CaPd4GaSn2 (R-3m)
functional: r²SCAN
bare intraband plasma frequency ħω_p: 6.02 eV
minimum Drude plasma frequency over polarization directions: 4.69 eV
lowest bulk plasmon energy: 11.98 eV
plasmonic quality factor −ε_1/ε_2 at 633 nm: 0.53
solar absorptance α_s (opaque): 34 %
luminous transmittance of a 10 nm thick film: 39 %